barium palladium silicide BaPdSi (P2₁3), (401)-oriented surface by DFT-r2SCAN -> vacuum work function 3.0 eV
Ca3Ga2P4 (C2/c) by DFT-r2SCAN -> K0 61 GPa
barium niobium oxide Ba₃Nb₄O₁₂ (Im-3m) by DFT-HSE06 -> V/N 14 Å³ per atom
zirconium copper silicide ZrCu₂Si₂ (I4/mmm) by DFT-r2SCAN (remark: −0.56 eV on another face) -> r²SCAN adsorption energy difference ΔE_H − ΔE_CH₃ -0.96 eV
ZnAg₁₈N₆Se₅O₁₈ (P1) by DFT-r2SCAN -> formation enthalpy -0.1 eV atom⁻¹
Ga4Sb3As (I-42m) by DFT-HSE06 -> theoretical minimum vertical gap between the valence and conduction bands 0.88 eV; vs experimental value: GaAs0.25Sb0.75 (alloy, F-43m): band gap 0.68 eV (polycrystal, 300 K, optical)
Cs2S2O6 (P63mc) by DFT-r2SCAN -> ε_static (point-charge screening) 5.5
Ga₂₄Ge₅O₄₈C (100) (P2/m) by DFT-r2SCAN -> surface energy γ 1.2 J/m2
Nb5W3 (P4/mmm) by DFT-r2SCAN -> modulus of rigidity 52 GPa, Young's modulus E 144 GPa
W₂Al intermetallic (I4/mcm) by DFT-r2SCAN -> V/N 15 Å³ per atom
Sr₃WO₆ (tristrontium tungstate) (R-3) by r2SCAN+rVV10 -> magnetization M 0.0 μ_B/atom
mercury beryllium telluride Hg₃BeTe₄ (P-43m), (331)-oriented surface by r2SCAN+rVV10 -> surface energy γ 0.4 J/m2